a-InGaZnO4 obtained at a quenching rate of 3 K ps⁻¹, O atom (bonded to 1 In, 1 Ga and 2 Zn; 2.86 Å from the defect) at an O vacancy (charge +2; the missing O was bonded to 3 Ga; nearest metals Ga at 1.6 Å, Ga at 2.1 Å, Ga at 2.7 Å, Ga at 2.7 Å and In at 3.2 Å) by DFT (r2SCAN) (remark: not checked against measurements; a learned potential made the glass; includes a lasting rearrangement of the glass; without the cell's charged background, about 0.2 eV higher per unit of positive charge; with the core hole its sign may differ) → initial-state contribution to the O 1s binding energy shift from the average over O atoms in the defect-free film 0.07 eV, initial-state chemical shift of the O 1s XPS binding energy from the same atom's defect-free value -0.10 eV
(2×2)-O/Ir(111), 0.25 ML in fcc hollow sites, band of the antisymmetric C-H stretch of CH3 bonded to C (2 modes per cell) at the reacting site after the step Ru(EtCp)2 → C14H17Ru* + H* (Ru(EtCp)2 dissociates at a C-H bond of an ethyl's CH3), 1.0 nm² cell by r2SCAN+rVV10 (remark: not checked against measurements; the product may have lower forms) → IIR per cell (E ⊥ surface) 3.0 km/mol